First-principles data

Compound  Space group  Case  expt.  Method  Remark  Result
Zr6CoSe2  P-62m  -  -  PBEsol  -  average volume per atom 18.7 Å³ per atom
Ru-Pt-Ni compound RuPt$_{4}$Ni$_{3}$  I4/mmm, tetragonal  -  -  r2SCAN+SOC  -  computed bandgap 0.00 eV
niobium boride Nb$_{3}$B$_{2}$  P4/mbm, tetragonal  -  a = 6.185, c = 3.281 Å (U3Si2 type), density = 8 g/cm³ (X-ray)  r2SCAN  -  cell parameter a 6.206 angstrom; length of lattice vector c 3.295 angstrom; density ρ 7.862 g cm⁻³; mean NN distance 2.228 angstrom
CH$_{4}$As$_{2}$O  P$\bar{4}$2$_{1}$m, tetragonal  at 3 GPa  -  PBEsol+D3(BJ)  -  computed bandgap 1.05 eV
KNaBeGeCl$_{6}$  R3, rhombohedral  -1% biaxial strain in the (0001) plane  -  PBEsol  -  average volume per atom 27.0 Å³ per atom
CaCd5Se6  C2/m  -  -  r2SCAN  -  conduction-band effective mass 0.27 m₀
MgGeIn$_{2}$Sb$_{2}$O$_{8}$  Cm, monoclinic  -  -  r2SCAN  doubtful  directionally averaged hole effective mass (harmonic mean) 2.600 m₀
Si  P42/mnm  -  Si (Fd-3m): refractive index = 3.4 (infrared)  mBJ  -  strong-absorption onset (α = 10 μm⁻¹) 2.673 eV; optical reflectance for 589 nm light 30.73 %; refractive index at 589 nm 3.488; 589 nm extinction coefficient 0.003; refractive index at 193 nm 1.326; 193 nm extinction coefficient 2.784
manganese mercury sulfide Mn$_{3}$HgS$_{4}$  Pmm2, orthorhombic  -  -  PET-OMat-S (machine-learned potential)  not the ground state  modulus of rigidity (Hill average) 16.82 GPa; E$_{VRH}$ 45.87 GPa; ν$_{VRH}$ 0.363; polycrystalline longitudinal sound velocity 4.231 km s⁻¹; polycrystalline transverse sound velocity 1.960 km s⁻¹; θ$_{D}$ from elastic constants 229.8 K
lutetium copper selenide LuCu$_{6}$Se$_{8}$  Fm$\bar{3}$m, cubic  -  -  BLYP  -  density of electronic states g(E) within roughly 0.4 eV on either side of the Fermi level 0.327 states/eV per atom
V$_{2}$MoS$_{4}$Se$_{2}$  P3m1, trigonal  -  -  rev-vdW-DF2  -  cell parameter a 3.211 angstrom; length of lattice vector c 18.89 angstrom; density ρ 4.765 g cm⁻³; mean NN distance 2.418 angstrom
tin silicide SnSi$_{2}$  I4/mmm, tetragonal  -  -  PBEsol  -  density of electronic states g(E) within roughly 0.2 eV on either side of the Fermi level 0.463 states/eV per atom; mean carrier speed at the Fermi energy 12.45 10⁵ m/s; E − E(Pm) 168.0 meV per atom